Computed values

Calculations on tetragonal NbIrAl2 (space group P4/mmm) with SCAN yield a density of states within about 0.2 eV of the Fermi level of 0.253 states/eV per atom and a mean Fermi velocity of 7.024 10⁵ m/s.

Calculations on tetragonal LaY2Cd (space group P4/mmm) (lattice parameters set to LaY2In values) with TASK yield a density of states within about 0.2 eV of the Fermi level of 1.037 states/eV per atom and a mean Fermi velocity of 3.282 10⁵ m/s.

Calculations on tetragonal Hf4W (space group I4/m) with DFT (PBEsol) yield a density of states within about 0.2 eV of the Fermi level of 1.218 states/eV per atom, a shear modulus (Hill average) of 51.52 GPa, a Young's modulus (Hill average) of 135.1 GPa, an elastic constant C11 of 164.3 GPa, an elastic constant C12 of 92.78 GPa and an elastic constant C13 of 86.32 GPa.

Calculations on hexagonal Hf2SnN (space group P63/mmc) (lattice parameters set to Ti2SnN values) with HSE12s yield a density of states within about 0.2 eV of the Fermi level of 0.283 states/eV per atom.

Calculations on tetragonal Nb2Cu (space group P4/nmm) (lattice parameters set to Nb2Au values) with DFT-LDA yield a density of states within about 0.2 eV of the Fermi level of 0.837 states/eV per atom.

With r²SCAN-L, we obtain for tetragonal MgZnGaAl2 (space group I4mm) a density of states within about 0.2 eV of the Fermi level of 0.226 states/eV per atom.

With HSE06+D3(BJ), we obtain for rhombohedral Ga4SSe3Te2 (space group R3m) a density of states within about 0.2 eV of the Fermi level of 0.196 states/eV per atom.

With mBEEF, we obtain for orthorhombic Pd4Ni (space group Immm) (lattice parameters set to Rh4Ni values) a density of states within about 0.2 eV of the Fermi level of 0.950 states/eV per atom, a spin polarisation near the Fermi level of -52.31 % and a largest spin moment on one atom of 1.158 μB.